Calculated properties

non-crystalline In-Zn oxide of metal composition In:Zn = 5:1, O atom (bonded to 3 In and 1 Zn at 1.98 to 2.39 Å), non-defective cell, melt-quench realization 3 by HSE06 on r2SCAN geometries (remark: such values missed their lab check; a learned potential made the glass) -> quadrupole coupling C_Q of ¹⁷O 1.85 MHz
amorphous Al<sub>2</sub>O<sub>3</sub> film with TiN(001) top and bottom electrodes and 5.2 × 10¹⁴ cm⁻² of extra oxygen, added O atom (bonded to 6 Ti at 2.17 to 2.21 Å; 4.3 Å into the electrode from the electrode's outer plane) at O on N's site (4.3 Å into the electrode from the electrode's outer plane) in a stack by r2SCAN ΔSCF (remark: atoms' shifts narrowly missed their lab check; one small model of the interface; the stack has a lower, rebuilt form) -> core-level O 1s binding energy (from the Fermi level, calibrated to one measured line) 531.56 eV
MoS2, recoiling S atom, 2H polytype, bonded to 3 Mo, 150-atom cell at 0 K, at r2SCAN+rVV10's lattice, kicked about 3° off [10-10], 65° from pointing at a bonded neighbour, on a line that passes 1.4 Å from the Mo atom 3.7 Å ahead, one trajectory after a recoil of 15.7 eV by r2SCAN molecular dynamics -> potential energy over the perfect crystal's (at 38.71 fs) 9.33 eV, potential energy over the perfect crystal's (at 61.2 fs) 12.25 eV, potential energy over the perfect crystal's (at 87.09 fs) 13.43 eV, potential energy over the perfect crystal's (at 134.46 fs) 10.81 eV, potential energy over the perfect crystal's (at 198.56 fs) 10.96 eV, potential energy over the perfect crystal's (at 299.13 fs) 11.00 eV
monoclinic hafnium oxide, pair made of Ta substituting for Hf and Sn substituting for Hf (TaHf–SnHf), charge -1, atom: Ta with 7 O at 1.90 to 2.19 Å, part of the defect by HSE06 ΔSCF on r2SCAN geometries (remark: such values missed their lab check, which had only other elements; the frozen core may make Ta's shifts 10 to 20% too large; less sure, as charge may have moved towards the hole) -> core-level Ta 4f binding-energy shift (relative to Ta on Hf's site at charge +1) -1.51 eV